{"compound": "H-passivated 4H-SiC(000-1), one H per surface C, after H→I exchange of 12.2 atoms per nm²", "system": "periodic surface cell, 0.98 nm² in area", "method": "r²SCAN+rVV10", "remark": "a rebuilt layer, which a real surface needn't reach; on the hexagonally stacked one of this polytype's two terraces; this method missed its lab check on level shifts", "shift of the vacuum level from the unmodified surface (against the potential deep in the slab) [eV]": 1.95}
{"compound": "polar o-HfO2 co-doped on the cation sublattice with Ba (3.12%) and Ta (6.25%)", "system": "zero pressure, one Hf29Ta2BaO64 SQS", "method": "r²SCAN", "remark": "not checked against measurements", "Hill bulk modulus [GPa]": 204, "Hill shear modulus [GPa]": 109}
{"compound": "the reaction Mo((CH3)3CN)2Cl2* → Mo((CH3)3CN)2Cl* + Cl* on Mo(110) precovered with 14.3 Al per nm²", "system": "1.75 nm² cell", "method": "harmonic transition-state theory on optB88-vdW//rev-vdW-DF2", "remark": "the same calculation in rev-vdW-DF2 missed its lab check on clean surfaces' barriers; an adsorbed state may be short-lived; it may split as it lands; may be too fast, as any rise to the separated fragments isn't counted", "log10 of the forward rate constant in s⁻¹ (200 °C)": 11.9, "log10 of the forward rate constant in s⁻¹ (300 °C)": 12.1, "log10 of the forward rate constant in s⁻¹ (400 °C)": 12.3}
{"compound": "hexagonal GaN", "system": "Ge_Ga–V_N complex, net magnetization 1 μB (q = +1), 0 μB (q = 0)", "method": "DD-r²SCAN", "transition level above valence band (+1/0) [eV]": 2.77, "transition level below conduction band (+1/0) [eV]": 0.92}